DFT results

r2SCAN+rVV10 on rescaled rev-vdW-DF2 geometries predicts that W substituting for one Si atom at a depth of 1.5 Å in Si-terminated CoSi2(111) (remark: the same calculation in rev-vdW-DF2 missed its lab check on pure metals; the thin clean slab is slightly more stable with its upper planes slid) has an E_sub (W replacing Si, solid W and Si as references) of 1.11 eV and an impurity segregation energy, E(this site) − E(same site type 6.1 Å deep) of 0.14 eV.
RPBE on rescaled rev-vdW-DF2 geometries gives Mo in place of one Si atom 2.6 Å below the Si-terminated MnP-type RhSi(011) surface (axes b < a < c) (remark: the same calculation in rev-vdW-DF2 missed its lab check on pure metals) an E_sub (Mo replacing Si, solid Mo and Si as references) of 2.74 eV.
r2SCAN+rVV10 on rescaled rev-vdW-DF2 geometries predicts that As in place of one Mo atom in the top plane of the Mo(111) surface (remark: the same calculation in rev-vdW-DF2 missed its lab check on pure metals) has an As-on-Mo defect formation energy E_f (chemical potentials: gas-phase AsH3 − 3/2 H2 for As, elemental solid for Mo) of -3.03 eV and an impurity segregation energy, E(this site) − E(same site type 5.2 Å deep) of -3.08 eV.
BEEF-vdW on rescaled rev-vdW-DF2 geometries gives the Ge_Cu defect 1.0 Å beneath the Al-terminated (001) surface of θ-CuAl2 (Ge moves off-site on relaxation) (remark: the same calculation in rev-vdW-DF2 missed its lab check on pure metals) an E_sub (Ge replacing Cu, solid Ge and Cu as references) of 0.48 eV and an impurity segregation energy, E(this site) − E(same site type 3.5 Å deep) of -0.77 eV.
r2SCAN+rVV10 on rescaled rev-vdW-DF2 geometries gives Ti in place of one W atom 1.5 Å below the W(100) surface (remark: the same calculation in rev-vdW-DF2 missed its lab check on pure metals) an E_sub (Ti replacing W, solid Ti and W as references) of -0.45 eV and an impurity segregation energy, E(this site) − E(same site type 4.6 Å deep) of 0.00 eV.
rev-vdW-DF2 predicts that Mg-doped Rh(111) (one substitutional dopant, site 2.2 Å below the surface) (remark: this method missed its lab check on pure metals) has an E_sub (Mg replacing Rh, solid Mg and Rh as references) of -0.95 eV and an impurity segregation energy, E(this site) − E(same site type 4.3 Å deep) of -0.39 eV.
BEEF-vdW on rescaled rev-vdW-DF2 geometries predicts that Ag_Ir in IrAl(110) (Al/Ir-terminated, site depth 4.4 Å) (remark: the same calculation in rev-vdW-DF2 missed its lab check on pure metals) has an E_sub (Ag replacing Ir, solid Ag and Ir as references) of 2.36 eV.
r2SCAN+rVV10 on rescaled rev-vdW-DF2 geometries predicts that chlorine replacing one molybdenum atom 4.6 Å below the tetragonal MoSi2(110) surface terminated by molybdenum and silicon (Cl moves off-site on relaxation) (remark: the same calculation in rev-vdW-DF2 missed its lab check on pure metals) has an E_f(Cl_Mo) vs. HCl(g) − 0.5 H2(g) and solid Mo of 7.54 eV.
r2SCAN+rVV10 on rescaled rev-vdW-DF2 geometries gives W substituting for one Si atom at a depth of 0.4 Å in Si-terminated NbSi2(10-12) (remark: the same calculation in rev-vdW-DF2 missed its lab check on pure metals) an E_sub (W replacing Si, solid W and Si as references) of 2.91 eV and an impurity segregation energy, E(this site) − E(same site type 4.1 Å deep) of 0.38 eV.
r2SCAN+rVV10 on rescaled rev-vdW-DF2 geometries predicts that Br in place of one Ru atom 2.3 Å below the stepped Ru(10-15) surface (remark: the same calculation in rev-vdW-DF2 missed its lab check on pure metals; metastable, as the impurity lies over 1 eV lower away from the site) has an E_f(Br_Ru) vs. HBr(g) − 0.5 H2(g) and solid Ru of 4.22 eV and an impurity segregation energy, E(this site) − E(same site type 3.9 Å deep) of -0.26 eV.
r2SCAN+rVV10 on rescaled rev-vdW-DF2 geometries predicts that O substituting for one Ti atom 4.5 Å beneath the Si-terminated (021) surface of C49-TiSi2 (axes a < c < b, O relaxes off the site) (remark: the same calculation in rev-vdW-DF2 missed its lab check on pure metals; the real surface would probably be partly covered by its own adatoms) has a formation energy of substitutional O on the Ti site relative to H2O(g) − H2(g) and Ti(s) of 3.60 eV.
r2SCAN+rVV10 on rescaled rev-vdW-DF2 geometries predicts that stepped Ir(211) with one Ir atom at a depth of 0.7 Å replaced by Mo (remark: the same calculation in rev-vdW-DF2 missed its lab check on pure metals) has an E_sub (Mo replacing Ir, solid Mo and Ir as references) of -1.01 eV and an impurity segregation energy, E(this site) − E(same site type 4.6 Å deep) of 0.13 eV.
BEEF-vdW on rescaled rev-vdW-DF2 geometries gives Mg-doped Pd(111) (one substitutional dopant, site 4.5 Å below the surface) (remark: the same calculation in rev-vdW-DF2 missed its lab check on pure metals) an E_sub (Mg replacing Pd, solid Mg and Pd as references) of -2.19 eV.
BEEF-vdW on rescaled rev-vdW-DF2 geometries predicts that substitutional Sn at the Pt site 1.0 Å below the Si-terminated PtSi(011) surface (c > a > b cell setting, Sn does not stay on the site when relaxed) (remark: the same calculation in rev-vdW-DF2 missed its lab check on pure metals) has an energy change on replacing one platinum atom with tin (source: solid α-tin, sink: solid platinum) of 1.13 eV.
r2SCAN+rVV10 on rescaled rev-vdW-DF2 geometries predicts that Cl in place of one N atom in the top plane of the N-terminated ε-TaN(10-11) surface (Cl moves off-site on relaxation) (remark: the same calculation in rev-vdW-DF2 missed its lab check on pure metals; metastable, as the impurity lies lower away from the site) has a substitution energy (Cl taken from gaseous HCl minus ½ H2, N returned to gaseous NH3 minus 3/2 H2) of -0.09 eV and an impurity segregation energy, E(this site) − E(same site type 4.8 Å deep) of -5.98 eV.
BEEF-vdW on rescaled rev-vdW-DF2 geometries predicts that Ti in place of one Ni atom 4.0 Å below the Ni/Si-terminated NiSi(111) surface (axes b < a < c) (remark: the same calculation in rev-vdW-DF2 missed its lab check on pure metals) has a Ti-on-Ni substitutional formation energy E_form with chemical potentials from the elemental solids (Ni ferromagnetic) of 1.05 eV.
rev-vdW-DF2 gives substitutional Zn at the Ru site 4.3 Å below the Al-terminated RuAl(100) surface (remark: this method missed its lab check on pure metals) an E_sub (Zn replacing Ru, solid Zn and Ru as references) of 0.39 eV.
r2SCAN+rVV10 on rescaled rev-vdW-DF2 geometries predicts that Ti in place of one Si atom 0.4 Å below the Si-terminated TaSi2(10-12) surface (remark: the same calculation in rev-vdW-DF2 missed its lab check on pure metals) has an E_sub (Ti replacing Si, solid Ti and Si as references) of 0.91 eV and an impurity segregation energy, E(this site) − E(same site type 4.2 Å deep) of -0.02 eV.
rev-vdW-DF2 predicts that Hf in place of one Co atom in the top plane of the ferromagnetic Co(0001) surface (remark: this method missed its lab check on pure metals) has a Hf-on-Co substitutional formation energy E_form with chemical potentials from the elemental solids (Co ferromagnetic) of -0.75 eV and an impurity segregation energy, E(this site) − E(same site type 4.0 Å deep) of -0.72 eV.
r2SCAN+rVV10 on rescaled rev-vdW-DF2 geometries predicts that Br in place of one Si atom 4.4 Å below the Co/Si-terminated CoSi(100) surface (remark: the same calculation in rev-vdW-DF2 missed its lab check on pure metals; the slab may have a lower magnetic state; the clean slab may be magnetic) has an E_f(Br_Si) vs. HBr(g) − 0.5 H2(g) and solid Si of 5.87 eV.
r2SCAN+rVV10 on rescaled rev-vdW-DF2 geometries gives Mn in place of one Cu atom 4.1 Å below the Cu(111) surface (remark: the same calculation in rev-vdW-DF2 missed its lab check on pure metals) a substitution energy relative to an isolated Mn atom and bulk Cu of -3.36 eV.
rev-vdW-DF2 gives Ru substituting for one Si atom at a depth of 3.0 Å in Si-terminated NiSi2(111) (Ru moves off-site on relaxation) (remark: this method missed its lab check on pure metals) an E_sub (Ru replacing Si, solid Ru and Si as references) of 0.42 eV and an impurity segregation energy, E(this site) − E(same site type 4.6 Å deep) of 0.20 eV.
rev-vdW-DF2 predicts that the Si-terminated tetragonal WSi2(112) surface with one Si atom at 2.5 Å depth replaced by C (remark: this method missed its lab check on pure metals) has a ΔE_f(C_Si) vs. CH4(g) − 2 H2(g) and solid Si of 3.32 eV and an impurity segregation energy, E(this site) − E(same site type 4.4 Å deep) of -1.10 eV.
rev-vdW-DF2 predicts that P substituting for one Al atom at a depth of 2.1 Å in Al/Ni-terminated NiAl(110) (remark: this method missed its lab check on pure metals) has a P-on-Al defect formation energy E_f (chemical potentials: gas-phase PH3 − 3/2 H2 for P, elemental solid for Al) of 0.49 eV and an impurity segregation energy, E(this site) − E(same site type 4.2 Å deep) of -0.36 eV.